{"compound": "ordered Sr0.5Ca1.5ZnAs2", "space_group": "Amm2, No. 38", "method": "DFT (r2SCAN)", "theoretical density [g/cm^3]": 3.632, "nearest-neighbor distance averaged over all atoms [Å]": 2.559, "length of lattice vector a [Å]": 6.132, "unit-cell edge length b [Å]": 6.133, "c-axis length [Å]": 15.52, "average distance from the As site to its first coordination shell [Å]": 2.276}
{"compound": "PtSn2", "space_group": "P31m", "method": "DFT-PBE", "theoretical density [g/cm^3]": 10.24, "nearest-neighbor distance averaged over all atoms [Å]": 2.743, "length of lattice vector a [Å]": 6.565, "c-axis length [Å]": 5.636, "average of the 3 shortest interatomic distances from the Sn site [Å]": 2.753}
{"compound": "SnGe4Pb", "space_group": "C2", "method": "DFT-PBEsol", "theoretical density [g/cm^3]": 7.265, "nearest-neighbor distance averaged over all atoms [Å]": 2.613, "length of lattice vector a [Å]": 9.135, "unit-cell edge length b [Å]": 9.127, "c-axis length [Å]": 6.760, "lattice angle β of the conventional cell [°]": 90.26}
{"compound": "cubic LAO", "system": "-3% axial strain in the [110] direction", "method": "DFT-PBE", "theoretical density [g/cm^3]": 6.481, "nearest-neighbor distance averaged over all atoms [Å]": 2.041, "shortest Al nearest-neighbour distance [Å]": 1.885, "longest Al–neighbour distance in the first coordination sphere [Å]": 1.930, "average transverse strain [%]": 0.698, "experimental value": "unstrained LaAlO3 (rhombohedral perovskite, R-3c): density = 6.51 g/cm³"}
{"compound": "TaSi5C3Ge3", "space_group": "P3m1, No. 156", "method": "rev-vdW-DF2", "theoretical density [g/cm^3]": 5.316, "nearest-neighbor distance averaged over all atoms [Å]": 2.156, "length of lattice vector a [Å]": 3.003, "c-axis length [Å]": 23.01, "average of the 10 shortest interatomic distances from the Ta site [Å]": 2.898}
{"compound": "ordered Ba0.5Sr0.5TiO3", "space_group": "Fm-3m, No. 225", "system": "(001) plane strained biaxially by +0.5%", "method": "DFT (r2SCAN)", "theoretical density [g/cm^3]": 5.545, "nearest-neighbor distance averaged over all atoms [Å]": 2.144, "shortest Ba nearest-neighbour distance [Å]": 2.801, "longest Ba–neighbour distance in the first coordination sphere [Å]": 2.812, "strain along the (001) plane normal [%]": -0.329}
{"compound": "L11 CoPt", "method": "DFT-PBE", "theoretical density [g/cm^3]": 15.49, "nearest-neighbor distance averaged over all atoms [Å]": 2.657, "length of lattice vector a [Å]": 2.704, "c-axis length [Å]": 12.90, "average of the 12 shortest interatomic distances from the Co site [Å]": 2.681, "experimental value": "CoPt (P4/mmm): density = 15.5 g/cm³"}
{"compound": "YLi2B2C", "space_group": "I4/mmm, No. 139", "method": "DFT-PBE", "theoretical density [g/cm^3]": 2.932, "nearest-neighbor distance averaged over all atoms [Å]": 1.941, "length of lattice vector a [Å]": 3.565, "c-axis length [Å]": 12.16, "average of the 4 shortest interatomic distances from the Li site [Å]": 2.390}
{"compound": "PCoS3", "space_group": "P4mm", "method": "rev-vdW-DF2", "theoretical density [g/cm^3]": 3.468, "nearest-neighbor distance averaged over all atoms [Å]": 2.191, "length of lattice vector a [Å]": 4.172, "c-axis length [Å]": 5.120, "average of the 4 shortest interatomic distances from the P site [Å]": 2.369}
{"compound": "Au2Cu2InAg", "space_group": "I4mm", "method": "DFT (r2SCAN)", "theoretical density [g/cm^3]": 11.86, "nearest-neighbor distance averaged over all atoms [Å]": 2.680, "length of lattice vector a [Å]": 3.967, "c-axis length [Å]": 13.23, "average of the 9 shortest interatomic distances from the Ag site [Å]": 2.821}
{"compound": "CuAl2", "space_group": "I4/mmm", "method": "DFT-PBEsol", "theoretical density [g/cm^3]": 4.558, "nearest-neighbor distance averaged over all atoms [Å]": 2.602, "length of lattice vector a [Å]": 2.772, "c-axis length [Å]": 11.14, "average of the 14 shortest interatomic distances from the Cu site [Å]": 2.830, "experimental value": "a = 4.04, c = 5.8 Å (θ', metastable precipitate in Al matrix); CuAl2 (θ, I4/mcm): density = 4.36 g/cm³"}
{"compound": "ordered ZnSe0.25Te0.75", "space_group": "I-42m, No. 121", "method": "DFT (r2SCAN)", "theoretical density [g/cm^3]": 5.561, "nearest-neighbor distance averaged over all atoms [Å]": 2.541, "length of lattice vector a [Å]": 6.003, "c-axis length [Å]": 11.99, "average of the 4 shortest interatomic distances from the Zn site [Å]": 2.600}
{"compound": "Pd2Si", "space_group": "P-62m", "method": "DFT-PBEsol", "theoretical density [g/cm^3]": 9.607, "nearest-neighbor distance averaged over all atoms [Å]": 2.457, "length of lattice vector a [Å]": 6.471, "c-axis length [Å]": 3.445, "average distance from the Pd site to its first coordination shell [Å]": 2.646, "experimental value": "density = 9.46 g/cm³ (hexagonal, large cell), a = 6.493 Å (Fe2P type)"}
{"compound": "CdMg5O6", "space_group": "Cm, No. 8", "method": "DFT (LDA)", "theoretical density [g/cm^3]": 3.742, "nearest-neighbor distance averaged over all atoms [Å]": 1.965, "length of lattice vector a [Å]": 16.96, "unit-cell edge length b [Å]": 3.243, "c-axis length [Å]": 5.643, "lattice angle β of the conventional cell [°]": 109.3}
{"compound": "CoNi3Si8", "space_group": "I4/mmm, No. 139", "method": "DFT (LDA)", "theoretical density [g/cm^3]": 5.082, "nearest-neighbor distance averaged over all atoms [Å]": 2.291, "length of lattice vector a [Å]": 5.308, "c-axis length [Å]": 21.33}
{"compound": "PbGe15", "space_group": "P3m1, No. 156", "method": "DFT-PBEsol", "theoretical density [g/cm^3]": 5.625, "nearest-neighbor distance averaged over all atoms [Å]": 2.475, "length of lattice vector a [Å]": 4.058, "c-axis length [Å]": 26.84, "average of the 4 shortest interatomic distances from the Pb site [Å]": 2.655}
{"compound": "Sn3SSe2", "space_group": "Cmcm, No. 63", "method": "DFT-PBEsol", "theoretical density [g/cm^3]": 5.916, "nearest-neighbor distance averaged over all atoms [Å]": 2.901, "length of lattice vector a [Å]": 5.889, "unit-cell edge length b [Å]": 17.67, "c-axis length [Å]": 5.892}
{"compound": "copper scandium oxide", "space_group": "P4/mmm, No. 123", "method": "DFT-PBE", "theoretical density [g/cm^3]": 5.437, "nearest-neighbor distance averaged over all atoms [Å]": 2.055, "length of lattice vector a [Å]": 3.875, "c-axis length [Å]": 2.858, "average of the 4 shortest interatomic distances from the Sc site [Å]": 2.407}
{"compound": "zinc telluride", "space_group": "P63/mmc, No. 194", "method": "DFT-PBEsol", "theoretical density [g/cm^3]": 7.018, "nearest-neighbor distance averaged over all atoms [Å]": 2.837, "length of lattice vector a [Å]": 3.996, "c-axis length [Å]": 6.604, "average of the 8 shortest interatomic distances from the Zn site [Å]": 2.953, "experimental value": "ZnTe (zincblende, F-43m): density = 5.636 g/cm³"}
{"compound": "BaLaTi2O6", "space_group": "Fm-3m", "method": "DFT (LDA)", "theoretical density [g/cm^3]": 6.536, "nearest-neighbor distance averaged over all atoms [Å]": 2.113, "length of lattice vector a [Å]": 7.806, "average of the 6 shortest interatomic distances from the Ti site [Å]": 1.951}
{"compound": "SbGaAsN", "space_group": "I212121", "method": "DFT-PBEsol", "theoretical density [g/cm^3]": 5.980, "nearest-neighbor distance averaged over all atoms [Å]": 2.184, "length of lattice vector a [Å]": 4.889, "unit-cell edge length b [Å]": 5.601, "c-axis length [Å]": 11.37, "average of the 2 shortest interatomic distances from the Sb site [Å]": 2.378}
{"compound": "GaB3N3P", "space_group": "P-6m2, No. 187", "method": "rev-vdW-DF2", "theoretical density [g/cm^3]": 2.668, "nearest-neighbor distance averaged over all atoms [Å]": 1.787, "length of lattice vector a [Å]": 3.096, "c-axis length [Å]": 13.13, "average of the 3 shortest interatomic distances from the Ga site [Å]": 1.787}
{"compound": "NaCuCl2", "space_group": "Amm2", "method": "DFT-PBEsol", "theoretical density [g/cm^3]": 3.410, "nearest-neighbor distance averaged over all atoms [Å]": 2.438, "length of lattice vector a [Å]": 3.546, "unit-cell edge length b [Å]": 3.455, "c-axis length [Å]": 12.52, "average of the 5 shortest interatomic distances from the Cu site [Å]": 2.498}
{"compound": "CdBrI", "space_group": "P3m1, No. 156", "method": "rev-vdW-DF2", "theoretical density [g/cm^3]": 5.418, "nearest-neighbor distance averaged over all atoms [Å]": 2.892, "length of lattice vector a [Å]": 4.156, "c-axis length [Å]": 6.541, "average of the 6 shortest interatomic distances from the Cd site [Å]": 2.913}